Computed values

Task: estimate the r2SCAN ΔSCF on r2SCAN+rVV10 geometries result for a C atom (in C2H5Al; bonded to 3 H and C) of the adsorbed product of the step O-H* + O-AlEt2* → (O)2AlEt* + C2H6 (earlier: AlEt3 monomer binds at O-H and loses Et as C2H6) on amorphous SiO2 with 4.1 OH per nm² (coverage 0.69 per nm²) (remark: its lab check passed, but had no case like this; one small patch, and a learned potential made the glass; the surface is metastable, as it has a lower form; the product may have lower forms).
Answer: C 1s BE (vs. E_vac of the adsorbate-free surface, one-point calibration to experiment) 290.52 eV